{"compound": "amorphous InGaZnO4 of low density (5.24 g/cm³)", "system": "Zn atom (neighbours O at 1.84, 1.91 and 1.99 Å; nearest metal Ga at 2.73 Å; 2.75 Å from the defect) at an O vacancy (charge +2; the missing O was bonded to 2 Ga and 1 Zn; nearest metals Zn at 2.8 Å, Ga at 3.0 Å, Ga at 3.1 Å, Ga at 3.1 Å and Zn at 3.1 Å)", "method": "HSE06 ΔSCF on r²SCAN geometries", "remark": "not checked against measurements; a learned potential made the glass; includes a lasting rearrangement of the glass; without the cell's charged background, about 0.2 eV higher per unit of positive charge", "core-level Zn 2p binding-energy shift (relative to its element's mean in the defect-free film) [eV]": 1.24}
{"compound": "amorphous In-Ga-Zn oxide (In:Ga:Zn = 4:2:3)", "system": "nearest metal to an H on metal at an O vacancy holding one H (charge -1; with two electrons trapped on metals)", "method": "r²SCAN ΔSCF", "remark": "not checked against measurements; a learned potential made the glass; without the cell's charged background, about 0.2 eV higher per unit of positive charge; most sites may ionize in a larger cell; most sites are probably less stable than at charge +1", "core-level Zn 2p binding-energy shift (relative to its element's mean in the defect-free film, mean over 5 sites where that is Zn) [eV]": -0.14, "core-level Zn 2p binding-energy shift (relative to its element's mean in the defect-free film, lowest of 5 sites where that is Zn) [eV]": -0.34, "core-level Zn 2p binding-energy shift (relative to its element's mean in the defect-free film, highest of 5 sites where that is Zn) [eV]": 0.17}
{"compound": "amorphous In-Zn oxide (In:Zn = 1:3)", "system": "Zn atom (with a share of the trapped electrons; neighbours O at 1.97, 1.97 and 2.07 Å; nearest metal Zn at 2.52 Å; 2.16 Å from the defect) at interstitial H (charge -1; as a hydroxyl; nearest metals Zn at 2.2 Å, Zn at 2.4 Å, Zn at 2.4 Å, Zn at 2.4 Å and Zn at 2.4 Å)", "method": "HSE06 ΔSCF on r²SCAN geometries", "remark": "not checked against measurements; a learned potential made the glass; it may ionize in a larger cell; metals trap two of the electrons, and in HSE06 such forms are almost never as stable as charge +1; without the cell's charged background, about 0.2 eV higher per unit of positive charge", "core-level Zn 2p binding-energy shift (relative to its element's mean in the defect-free film) [eV]": -0.33}
{"compound": "amorphous ternary oxide containing indium and zinc in a mole ratio of 1 to 2", "system": "Zn atom (neighbours O at 1.95, 1.99 and 2.18 Å; H at 1.55 Å; nearest metal Zn at 2.73 Å; 1.55 Å from the defect) at interstitial H (charge -1; as H on metal; nearest metals Zn at 1.5 Å, In at 2.2 Å, Zn at 2.5 Å, In at 2.6 Å and Zn at 2.8 Å)", "method": "HSE06 ΔSCF on r²SCAN geometries", "remark": "not checked against measurements; a learned potential made the glass; usually not the lowest form at this charge; includes a lasting rearrangement of the glass; without the cell's charged background, about 0.2 eV higher per unit of positive charge", "core-level Zn 2p binding-energy shift (relative to its element's mean in the defect-free film) [eV]": 0.24}
{"compound": "bixbyite In2O3", "space_group": "Ia-3, No. 206", "system": "complex of a substitutional fluorine impurity at the oxygen site and a substitutional zinc impurity at the indium site, charge 0, on the In site with 6 O at 2.13 to 2.23 Å, atom: Zn with 5 O at 2.04 to 2.23 Å and 1 F at 2.61 Å, part of the defect", "method": "HSE06 ΔSCF on r²SCAN geometries", "remark": "such values missed their lab check, which had only other elements", "core-level Zn 2p binding-energy shift (relative to Zn on In's site at charge -1) [eV]": 0.61}
{"compound": "amorphous InGaZnO4 capped with amorphous SiO2", "system": "Zn atom (bonded to 4 O at 1.92 to 2.00 Å; 2.4 Å from the defect's centre; 0.4 Å into the amorphous InGaZnO4 from the interface) at an O vacancy with added 2 H (charge +2; 1.0 Å into the amorphous SiO2 from the interface) in a stack", "method": "PBEsol ΔSCF on HSE06 geometries", "remark": "atoms' shifts narrowly missed their lab check; one small model of the interface; includes a wider rearrangement of the stack", "core-level Zn 2p binding-energy shift (relative to the same atom without the defect) [eV]": 0.58, "initial-state part of the Zn 2p shift (relative to the same atom without the defect) [eV]": 0.69, "final-state (screening) part of the Zn 2p shift (relative to the same atom without the defect) [eV]": -0.11}
{"compound": "amorphous In-Ga-Zn-O (In:Ga:Zn = 2:2:1)", "system": "Zn atom (neighbours O at 1.95, 1.97, 1.97 and 2.02 Å; nearest metal Ga at 2.94 Å), defect-free, quenched sample 7", "method": "LAK ΔSCF on r²SCAN geometries", "remark": "not checked against measurements; a learned potential made the glass", "core-level Zn 2p binding-energy shift (relative to its element's mean in the defect-free film) [eV]": -0.05}
{"compound": "amorphous ternary oxide containing indium and zinc in a mole ratio of 1 to 5", "system": "metal atom (of those within 4 Å) whose 1s level changes most at interstitial H (charge +1)", "method": "r²SCAN ΔSCF", "remark": "not checked against measurements; a learned potential made the glass; without the cell's charged background, about 0.2 eV higher per unit of positive charge; most sites include a lasting rearrangement of the glass", "core-level Zn 2p binding-energy shift (relative to its element's mean in the defect-free film, mean over 7 sites where that is Zn) [eV]": 0.15, "core-level Zn 2p binding-energy shift (relative to its element's mean in the defect-free film, lowest of 7 sites where that is Zn) [eV]": -0.09, "core-level Zn 2p binding-energy shift (relative to its element's mean in the defect-free film, highest of 7 sites where that is Zn) [eV]": 0.55}
{"compound": "amorphous In-Ga-Zn oxide (In:Ga:Zn = 3:1:1)", "system": "Zn atom (neighbours O at 1.97, 2.03, 2.07 and 2.19 Å; H at 1.86 Å; nearest metal Zn at 2.96 Å; 1.79 Å from the defect) at an O vacancy holding one H (charge +1; as H on metal; the missing O was bonded to 2 In and 2 Zn; nearest metals Zn at 1.8 Å, In at 2.2 Å, Zn at 2.6 Å, In at 3.1 Å and Ga at 3.1 Å)", "method": "HSE06 ΔSCF on r²SCAN geometries", "remark": "not checked against measurements; a learned potential made the glass; without the cell's charged background, about 0.2 eV higher per unit of positive charge", "core-level Zn 2p binding-energy shift (relative to its element's mean in the defect-free film) [eV]": 0.14}
{"compound": "amorphous In-Ga-Zn-O (In:Ga:Zn = 1:3:6)", "system": "Zn atom (with a share of the trapped electrons; neighbours O at 1.97, 2.00 and 2.01 Å; nearest metal Zn at 2.60 Å; 3.12 Å from the defect) at an O vacancy holding one H (charge -1; as H on metal; the missing O was bonded to 1 Ga and 3 Zn; nearest metals Ga at 1.7 Å, Zn at 2.0 Å, Zn at 2.7 Å, Zn at 3.1 Å and Zn at 3.2 Å)", "method": "r²SCAN ΔSCF", "remark": "not checked against measurements; a learned potential made the glass; it may ionize in a larger cell; metals trap two of the electrons, and in HSE06 such forms are almost never as stable as charge +1; without the cell's charged background, about 0.2 eV higher per unit of positive charge", "core-level Zn 2p binding-energy shift (relative to its element's mean in the defect-free film) [eV]": -0.75}
{"compound": "rutile SnO2", "space_group": "P42/mnm", "system": "F on O's site next to Zn on Sn's site, charge -1, atom: Zn with 5 O at 1.99 to 2.11 Å and 1 F at 2.37 Å, part of the defect", "method": "r²SCAN ΔSCF", "remark": "such values missed their lab check, which had only other elements", "core-level Zn 2p binding-energy shift (relative to Zn on Sn's site at charge -2) [eV]": 0.70, "initial-state part of the Zn 2p shift (relative to Zn on Sn's site at charge -2) [eV]": 0.71, "final-state (screening) part of the Zn 2p shift (relative to Zn on Sn's site at charge -2) [eV]": -0.01}
{"compound": "amorphous In-Ga-Zn-O (In:Ga:Zn = 1:1:4)", "system": "Zn atom (neighbours O at 1.97, 1.98 and 2.02 Å; H at 1.63 Å; nearest metal Zn at 2.63 Å; 1.63 Å from the defect) at an O vacancy holding two H (charge 0; as two H on metals; the missing O was bonded to 1 In and 3 Zn; nearest metals Zn at 1.9 Å, Zn at 2.1 Å, Zn at 2.3 Å, In at 2.6 Å and Zn at 3.1 Å)", "method": "r²SCAN ΔSCF", "remark": "not checked against measurements; a learned potential made the glass", "core-level Zn 2p binding-energy shift (relative to its element's mean in the defect-free film) [eV]": 0.32}